Simulation summary

YNi2B2C in I4/mmm / PBE+rVV10L / density of states within about 0.2 eV of the Fermi level 0.493 states/eV per atom
3R-calcium disilicide in R-3m, #166, (10-11)-oriented surface, 9.7 Å film / revPBE / density of states within about 0.2 eV of the Fermi level 0.568 states/eV per atom
cubic titanium carbide, (0 0 1)-oriented surface, 10.7 Å film / r2SCAN+rVV10 / density of states within about 0.2 eV of the Fermi level 0.133 states/eV per atom
AgAl3 in R-3m, #166, (0 1 0)-oriented surface, 8.7 Å film / vdW-DF-C09 / density of states within about 0.2 eV of the Fermi level 0.356 states/eV per atom
Zr2Rh in I4/mcm / DFT-LDA / density of states within about 0.2 eV of the Fermi level 1.369 states/eV per atom
SrPtGe3 in I4mm, #107, (1 0 0)-oriented surface, 9.0 Å film / DFT-LDA / density of states within about 0.2 eV of the Fermi level 0.369 states/eV per atom
NbBiCl in P3m1, #156, ultrathin sheet, 3 layers / GGA-PBEsol / density of states within about 0.2 eV of the Fermi level 0.551 states/eV per atom
TiNbAlC in P-3m1, #164, (10-10)-oriented surface, 5.3 Å film / GGA-PBEsol / density of states within about 0.2 eV of the Fermi level 0.759 states/eV per atom
ordered Hf0.5Zr0.5N in Pmmn, #59, (1 0 0)-oriented surface, 6.3 Å film / GGA-PBE / density of states within about 0.2 eV of the Fermi level 0.622 states/eV per atom
Ti2CN in R-3m, (10-10) surface, 5.2 Å film / rev-vdW-DF2 / density of states within about 0.2 eV of the Fermi level 0.647 states/eV per atom
MnP-type iridium monosilicide, (0 0 1)-oriented surface, 12.5 Å film / GGA-PBE / density of states within about 0.2 eV of the Fermi level 0.452 states/eV per atom
PTaC2 in R3m, #160, (11-20)-oriented surface, 15.2 Å film / GGA-PBE (remark: doubtful: the cells may differ in a second way, such as a distortion that only some of them made, so their differences needn't come from the stated change) / density of states within about 0.2 eV of the Fermi level 0.481 states/eV per atom
copper in Fm-3m, #225, (3 1 1)-oriented surface, 9.7 Å film / GGA-PBE / density of states within about 0.2 eV of the Fermi level 0.320 states/eV per atom
Mg3Lu in Pm-3m, #221, (1 1 1)-oriented surface, 13.0 Å film / DFT-LDA (remark: doubtful) / density of states within about 0.2 eV of the Fermi level 0.941 states/eV per atom
sudburyite (palladium antimonide) in P6_3/mmc, #194, (10-10)-oriented surface, 7.0 Å film / DFT-LDA / density of states within about 0.2 eV of the Fermi level 0.805 states/eV per atom
orthorhombic PtSi in Pnma, (100) surface, 11.3 Å film / DFT-LDA / density of states within about 0.2 eV of the Fermi level 0.285 states/eV per atom
LaIn3 in Pm-3m, (111) surface, 10.8 Å film / GGA-PBEsol / density of states within about 0.2 eV of the Fermi level 0.549 states/eV per atom
titanium monosulfide in P6_3/mmc, #194, (10-10)-oriented surface, 5.5 Å film / GGA-PBEsol / density of states within about 0.2 eV of the Fermi level 0.636 states/eV per atom
CoAgAl2, (110)-oriented film, about 8 Å thick (on the ordered crystal's own axes), with In for the outermost Al / GGA-PBE (remark: doubtful) / density of states within about 0.2 eV of the Fermi level 0.496 states/eV per atom
ZrWC in P3m1, #156, (11-20)-oriented surface, 6.3 Å film / r²SCAN / density of states within about 0.2 eV of the Fermi level 0.545 states/eV per atom
Ca2Au2Pb in P4/mbm, #127, (1 0 0)-oriented surface, 7.9 Å film / GGA-PBEsol (remark: doubtful) / density of states within about 0.2 eV of the Fermi level 0.594 states/eV per atom
IrV, (110)-oriented film, about 8 Å thick / GGA-PBEsol / density of states within about 0.2 eV of the Fermi level 1.312 states/eV per atom
Fe2CoNi in Cmcm, #63, (0 0 1)-oriented surface, 8.2 Å film / GGA-PBE / density of states within about 0.2 eV of the Fermi level 0.904 states/eV per atom / spin polarisation near the Fermi level -63.58 % / largest spin moment on one atom 2.926 μB
fluorite-type PtSn2, (1 1 1)-oriented surface, 3.8 Å film / DFT-LDA / density of states within about 0.2 eV of the Fermi level 0.708 states/eV per atom